DFT results

r2SCAN predicts that the point defect H_i (q = 0) in YZr3N4 (Cmmm, no. 65) (32-atom cell, from the pure elements) has a defect formation energy of 1.14 eV.